Calculated properties

- CoTe2 (space group Pnnm), neutral C interstitial, 24-atom cell: PBEsol density of states within about 0.4 eV of the Fermi energy 0.685 states/eV per atom